| crystal | space group | case | method | DOS near EF (about ±0.4 eV) [states/eV per atom] |
|---|---|---|---|---|
| HfZrZn4 | F-43m, No. 216 | point defect Y_Hf, 1/4 substitution | HSE06 | 0.745 |